Task: estimate the r2SCAN-D4//ωB97X-D3(BJ) result for gaseous PtMe (name: methylplatinum) (remark: not checked against measurements; lacks the spin-orbit correction).
Answer: adiabatic ionization energy 8.80 eV

Q: What does r2SCAN-D4//ωB97X-D3(BJ) give for gaseous CF3COOH (name: trifluoroacetic acid)?
A: The adiabatic ionization energy is 11.03 eV.

Q: What does ωB97M-V//ωB97X-D3(BJ) give for gaseous Zn(GeH3) (name: (germyl)zinc) (remark: not checked against measurements)?
A: The adiabatic ionization energy is 6.82 eV.

Task: estimate the r2SCAN-D4//ωB97X-D3(BJ) result for gaseous HfCpF (name: (cyclopentadienyl)fluorohafnium) (remark: not checked against measurements).
Answer: adiabatic ionization energy 6.41 eV, vertical electron affinity 0.58 eV, adiabatic electron affinity 0.53 eV and anion vertical detachment energy 0.55 eV